With DSH+SOC, we obtain for AsN2F5 in #71 a calculated minimum direct band gap of 11.62 eV.